When a (001) film of MnB (about 8 Å thick, with Co for the outermost Mn) is calculated with DFT (r2SCAN), the net magnetic moment is 1.0 μB per atom.

We ran DFT (PBEsol) on IrCo₂Mn₃Ge₆ (Cmmm) and found that its net magnetic moment is 0.4 μB per atom.

We ran hybrid DFT (HSE06) on Mn₂Na₆C₂AsPO₁₄ (Pm) and found that its net magnetic moment is 0.4 μB per atom.

We ran DFT (r2SCAN) on the (010) surface of BaCuF4 (Cmc21) (21.4 Å film) and found that its net magnetic moment is 0.2 μB per atom.

When Fe₆LiGe₄ (R-3m) is calculated with DFT (PBEsol), the net magnetic moment is 0.8 μB per atom.

We ran DFT (PBE) on a (100) surface slab of FeNaAs (thickness: approx. 8 Å, indexing: ordered cell) and found that its net magnetic moment is 0.4 μB per atom.

We ran DFT (PBE) on CuNiCoIr(110) (Pmm2) (film thickness 8.5 Å) (remark: doubtful) and found that its net magnetic moment is 0.7 μB per atom.

When Al₄PdNiO₈ (F-43m) is calculated with DFT (PBEsol), the net magnetic moment is 0.0 μB per atom.

We ran DFT (LDA) on NiCoFe₂(010) (Cm) (film thickness 7.5 Å) and found that its net magnetic moment is 1.9 μB per atom.

We ran DFT (PBEsol) on Au₂Ti(001) (I4/mmm) (film thickness 8.5 Å) and found that its net magnetic moment is 0.1 μB per atom.

We ran DFT (PBE) on AlPtCo₂(110) (Pmmm) (film thickness 6.4 Å) and found that its net magnetic moment is 0.8 μB per atom.

When Ni₂CoFe₂ (I4/mmm) is calculated with DFT (PBEsol), the net magnetic moment is 1.5 μB per atom.

When BiHo (Fm-3m) is calculated with DFT (PBE), the net magnetic moment is 1.9 μB per atom.

When Sn₂VTaS₆TeSe (P3m1) is calculated with HSE03, the net magnetic moment is 0.1 μB per atom.

When α-VSr₂O₄(001) (film thickness 18.8 Å) is calculated with AM05, the net magnetic moment is 0.1 μB per atom.

We ran hybrid DFT (HSE06) on a freestanding sheet of CrBr₃ (R-3) (1-layer) and found that its net magnetic moment is 0.8 μB per atom.

When PdPtCo₂(110) (Pmmm) (film thickness 6.5 Å) is calculated with DFT (PBE), the net magnetic moment is 1.2 μB per atom.

When a (110) surface slab of Ni₂MnSi (thickness of about 8 Å, with substitution of the outermost Mn by Fe) is calculated with r2SCAN+rVV10, the net magnetic moment is 1.1 μB per atom.

We ran DFT (PBEsol) on ZnNiMn₂(110) (P4/mmm) (film thickness 4.1 Å) and found that its net magnetic moment is 2.1 μB per atom.

We ran DFT (PBEsol) on Cu₂Co(311) (Fm-3m) (film thickness 4.9 Å) and found that its net magnetic moment is 0.6 μB per atom.

We ran DFT (PBEsol) on TaFeO₄(001) (P2₁/c) (film thickness 10.2 Å) (remark: not the ground state) and found that its net magnetic moment is 0.8 μB per atom.

We ran DFT (r2SCAN) on a (001) film of CoRu (about 12 Å thick, with Mn for the outermost Ru) and found that its net magnetic moment is 1.4 μB per atom.

We ran r2SCAN+D3(BJ) on a sheet of NiGa2S4 (P-3m1) (2 layers) (remark: not the ground state) and found that its net magnetic moment is 0.3 μB per atom.

We ran DFT (PBE) on Heusler SnCo₂Ti(110) (Fm-3m) (film thickness 4.3 Å) and found that its net magnetic moment is 0.0 μB per atom.

We ran DFT (PBEsol) on AlZnMn₂(110) (P4/mmm) (film thickness 3.8 Å) and found that its net magnetic moment is 1.7 μB per atom.

We ran PBEsol0 on WNiSrBaO₆ (F-43m) and found that its net magnetic moment is 0.2 μB per atom.

We ran DFT (PBE) on NiFe₅(100) (Cmmm) (film thickness 6.0 Å) and found that its net magnetic moment is 2.4 μB per atom.

We ran revPBE+D3(BJ) on Cu2SeO5 (C2/m) and found that its net magnetic moment is 0.0 μB per atom.

When the (100) surface of CrNbO4 (I-4m2) (3.9 Å film) is calculated with AM05, the net magnetic moment is 0.5 μB per atom.

When AgCo(11-20) (R-3m) (film thickness 8.1 Å) is calculated with DFT (PBE), the net magnetic moment is 0.9 μB per atom.

We ran DFT (PBE) on Fe₂TeO₆(001) (P4₂/mnm) (film thickness 9.0 Å) (remark: not the ground state) and found that its net magnetic moment is 0.9 μB per atom.

We ran DFT (r2SCAN) on VTiO4 (Cmmm) and found that its net magnetic moment is 0.2 μB per atom.